| compound | system | method | remark | isotropic ⁶⁹Ga hyperfine coupling a [MHz] | axial ⁶⁹Ga hyperfine coupling b (A∥ = a + 2b) [MHz] |
|---|---|---|---|---|---|
| wurtzite GaN | H interstitial (H$_{i}$), charge 0, spin 1/2, about C3v symmetry, nucleus: Ga with 4 N at 1.95 Å, 3.97 Å from the atom with the most spin, mean of 3 alike | PBEsol on HSE06 geometries | this charge is never the stable one; rough, as it's sensitive to the k-mesh; the isotropic part lacks core polarization | 15.0 | 1.16 |